Computed values

formula; case; functional; remark; result
the reaction Ru(cyclo[CCHCHCHCHCH])* → Ru* + cyclo[CCHCHCHCHCH]* on Al/Ru-terminated RuAl(110); -; rev-vdW-DF2; the saddle has no imaginary mode on a rigid slab; "TS Ru···C distance (bond cleavage) 2.70 Å; q_ads(TS), net Bader charge -1.75 e; ΔE_ZPE‡ for the forward reaction -0.09 eV"
reaction Ru(CH2CHCHCH2)(CO)3* + O* → Ru(CH2CHCHCH2)(CO)2* + CO2* on Ru(0001) precovered with 10.1 O per nm²; slab area 1.59 × 10⁻¹⁴ cm² per cell; rev-vdW-DF2; "the barrier may be too high, as the path starts above the reactants' lowest state; the barrier may be too low, as DFT didn't follow the whole path; a lower path may have been missed"; "TS Ru···C distance (bond cleavage) 2.66 Å; C···O distance in the TS geometry (bond making) 1.87 Å; magnitude of the TS imaginary frequency with the slab atoms held fixed 450 cm-1; q_ads(TS), net Bader charge -0.16 e; ΔE_ZPE‡ for the forward reaction -0.04 eV"
the reaction Ru(chd)(CO)3* → Ru(chd)(CO)2* + CO* on Ru/Si-terminated CsCl-type RuSi(110); chd: 1,3-cyclohexadiene; rev-vdW-DF2; -; "TS Ru···C distance (bond cleavage) 3.21 Å; magnitude of the TS imaginary frequency with the slab atoms held fixed 154 cm-1; q_ads(TS), net Bader charge -0.47 e; ΔE_ZPE‡ for the forward reaction -0.04 eV"